Computed values

Formula	Symmetry	Case	Method	Ionization energy [eV]	experiment
Mn2Ca3Si3O12	I41/a, No. 88	(110) facet, top layer a half-occupied layer of O, then Mn4O4, from the bulk band edges	HSE06	6.69	-
InSr3P3	Pnma, No. 62	(100) facet, top layer P, then Sr, from the bulk band edges	r²SCAN+rVV10	3.22	-
PdCuBiS3	P212121, No. 19	(100) facet, top layer Bi, then Cu, a half-occupied layer of S, Bi, 2 Pd, Cu and 6 S, from the bulk band edges	HSE06	4.05	-
ZrPbO3	Pbam, No. 55	(001) facet, top layer O, then O and 2 Zr, from the bulk band edges	r2SCAN	5.30	-
cubic antiperovskite Ca3AsN	-	(100) facet, top layer a half-occupied layer of Ca2N, then CaAs, from the bulk band edges	r2SCAN	2.23	-
GaLaOSe2	Pca21, No. 29	(110) facet, top layer LaSe, then Ga, from the bulk band edges	HSE06	5.62	-
AlN	Fm-3m, No. 225	(210) facet, top layer AlN, then AlN, from the bulk band edges	r2SCAN	5.21	AlN (P63mc): ionisation energy = 9.5 eV (air-exposed epitaxial film, unchanged after sputter and anneal, synchrotron ARUPS)
calcite-type FeBO3	R-3c, No. 167	(10-11) facet, top layer a half-occupied layer of Fe, then O, from the bulk band edges	HSE06	8.83	-
RhScZnO4	Imma, No. 74	(110) facet, top layer a half-occupied layer of Zn, then 2 O, from the bulk band edges	r2SCAN	4.45	-
SnIn2MnO6	R3, No. 146	(11-20) facet, top layer O, then 2 O, from the bulk band edges	HSE06	6.55	-
Rb3CrF7	P4/mbm	(110) surface, ending in half a plane of Rb2F2 over Rb, from the bulk band edges	r²SCAN+U	6.15	-
AlInCu2SeS3	P1, No. 1	(010) facet, top layer Se, then In, from the bulk band edges	HSE06	5.86	-